DFT results

DFT-PBEsol predicts that SnTi2HfY4O14 [C2/m] has a ΔE_mix vs. R-3m Y4Ti3SnO14 and R-3m Y4Hf3SnO14 of 1.034 meV atom⁻¹.